We ran r²SCAN+rVV10 on the (0 1 1) surface of NaSCN in Pnma, orthorhombic and found that its surface energy is 0.20 J/m².